Calculated properties

When a 5-atom Ag cluster on CH3-terminated Si(111), with one CH3 per top-layer Si atom (lowest form found, unreacted with the surface) is calculated with DFT-PBEsol (remark: the same calculation in r2SCAN+rVV10 missed its lab check; the program warned about an electronic state), the binding energy per atom relative to isolated adatoms (positive = bound) is 1.38 eV, the energy cost of splitting off one atom as an isolated adatom is 1.63 eV, the formation energy per atom relative to the bulk metal is 1.57 eV, the binding energy per atom relative to free atoms (positive = bound) is 1.52 eV and the ΔE of fission into supported clusters of size 3 and 2 is 1.79 eV.